amorphous InGaZnO4, Ga atom (with a share of the trapped electrons; neighbours O at 1.85, 1.86 and 1.93 Å; nearest metal Zn at 2.50 Å; 2.21 Å from the defect) at interstitial H (charge -1; as a hydroxyl; nearest metals Ga at 2.2 Å, Zn at 2.3 Å, Ga at 2.7 Å, Ga at 2.7 Å and In at 3.0 Å)
functional: LAK ΔSCF on r2SCAN geometries
remark: not checked against measurements; a learned potential made the glass; metals trap two of the electrons, and in HSE06 such forms are almost never as stable as charge +1; without the cell's charged background, about 0.2 eV higher per unit of positive charge
ΔEB(Ga 2p) with respect to the pristine-film Ga average: -0.38 eV